Computed values

RPBE on r2SCAN geometries gives Mo on Nb's site in Nb4N3 [I4/mmm] (the lowest of the inequivalent sites) (remark: not checked against measurements) a dissolution energy of Mo with elemental bulk Mo and Nb as reference states of 1.05 eV.
PBEsol on r2SCAN geometries gives a W-for-Si substitution (W_Si) in dinickel silicide [#62] (remark: not checked against measurements) a dissolution energy of W with elemental bulk W and Si as reference states of 3.00 eV.
RPBE on r2SCAN geometries gives a Co-for-Os substitution (Co_Os) in AlOs [#221] (rich limits set by the pure elements or spontaneous vacancies, ignoring other compounds) (remark: not checked against measurements) a defect formation energy of dissolved Co, Os-rich chemical potentials, bulk Co reference of -0.24 eV and a defect formation energy of dissolved Co, Al-rich chemical potentials, bulk Co reference of -0.96 eV.
r²SCAN gives a vanadium-for-Mo substitution in molybdenum hemicarbide [#60] (rich limits set by the pure elements or spontaneous vacancies, ignoring other compounds) (remark: not checked against measurements) a defect formation energy of dissolved V, Mo-rich chemical potentials, bulk V reference of -0.76 eV and a defect formation energy of dissolved V, C-rich chemical potentials, bulk V reference of -1.02 eV.
RPBE on r2SCAN geometries gives a Ga-for-Al substitution (Ga_Al) in AlMo3 [#223] (rich limits set by the pure elements or spontaneous vacancies, ignoring other compounds) (remark: not checked against measurements) a defect formation energy of dissolved Ga, Mo-rich chemical potentials, bulk Ga reference of -0.60 eV and a defect formation energy of dissolved Ga, Al-rich chemical potentials, bulk Ga reference of 0.32 eV.
DD-PBE0 on r2SCAN geometries predicts that an extra Ir atom in amorphous sp²-bonded BN (charge +2, Fermi level at mid-gap, mean over cells' lowest sites) (remark: not checked against measurements; the glass is a bond-switching model; the glass settled further in some cells; an electronic state is unsure; this method may prefer other sites) has an incorporation energy relative to an isolated Ir atom of -2.72 eV.
PBEsol on r2SCAN geometries predicts that an extra Rh atom in amorphous ZrSiO4 (charge +1, Fermi level at mid-gap, mean over cells' lowest sites) (remark: not checked against measurements; a learned potential made the glass) has a heat of solution relative to bulk Rh of 1.90 eV and an incorporation energy relative to an isolated Rh atom of -4.78 eV.
optB86b-vdW on r2SCAN geometries predicts that a Mg-for-Mo substitution (Mg_Mo) in molybdenum mononitride [#62] (rich limits set by the pure elements or spontaneous vacancies, ignoring other compounds) (remark: not checked against measurements; the perfect host can distort, which makes this less sure) has a defect formation energy of dissolved Mg, Mo-rich chemical potentials, bulk Mg reference of -0.67 eV and a defect formation energy of dissolved Mg, N-rich chemical potentials, bulk Mg reference of -1.74 eV.
optB86b-vdW on r2SCAN geometries predicts that a Sb-for-Nb substitution (Sb_Nb) in niobium trialuminide [#139] (rich limits set by the pure elements or spontaneous vacancies, ignoring other compounds) (remark: not checked against measurements) has a defect formation energy of dissolved Sb, Nb-rich chemical potentials, bulk Sb reference of 4.89 eV and a defect formation energy of dissolved Sb, Al-rich chemical potentials, bulk Sb reference of 3.21 eV.
HSE06 on r2SCAN geometries gives an extra Mo atom in amorphous MgSiO3 (charge +1, Fermi level at mid-gap, mean over cells' lowest sites) (remark: not checked against measurements; a learned potential made the glass; the glass settled further in some cells) an incorporation energy relative to an isolated Mo atom of -2.55 eV.
PBEsol on r2SCAN geometries gives a Sc-for-Ni substitution (Sc_Ni) in nickel monoaluminide [#221] (rich limits set by the pure elements or spontaneous vacancies, ignoring other compounds) (remark: not checked against measurements) a defect formation energy of dissolved Sc, Ni-rich chemical potentials, bulk Sc reference of 2.14 eV and a defect formation energy of dissolved Sc, Al-rich chemical potentials, bulk Sc reference of 1.02 eV.
r²SCAN predicts that a Hf-for-Si substitution (Hf_Si) in tungsten silicide [#139] (remark: not checked against measurements; may not be converged with the cell's size) has a dissolution energy of Hf with elemental bulk Hf and Si as reference states of 1.98 eV.
RPBE on rescaled r2SCAN geometries gives Br trapped at a vacancy of Si in IrSi [Pnma] (Br next to 6 Ir and 4 Si, including the vacancy's formation, Br taken from Br2 gas, removed Si referred to the pure element) (remark: not checked against measurements) a heat of solution without zero-point correction of 4.19 eV and a dissolution energy with r2SCAN zero-point correction of 4.21 eV.
optB86b-vdW on r2SCAN geometries predicts that a Ge-for-Ru substitution (Ge_Ru) in TiRu [#221] (rich limits set by the pure elements or spontaneous vacancies, ignoring other compounds) (remark: not checked against measurements) has a defect formation energy of dissolved Ge, Ru-rich chemical potentials, bulk Ge reference of 1.11 eV and a defect formation energy of dissolved Ge, Ti-rich chemical potentials, bulk Ge reference of -0.42 eV.
PBEsol on rescaled r2SCAN geometries predicts that C trapped at a vacancy of Ta in tantalum heminitride [#162] (C next to 5 Ta, host N displaced off the lattice sites, including the vacancy's formation, C taken from diamond, removed Ta referred to the pure element) (remark: not checked against measurements) has a heat of solution without zero-point correction of 2.31 eV.
PBEsol on r2SCAN geometries gives a Sb-for-Ta substitution (Sb_Ta) in tantalum diboride [#191] (remark: not checked against measurements) a dissolution energy of Sb with elemental bulk Sb and Ta as reference states of 7.27 eV.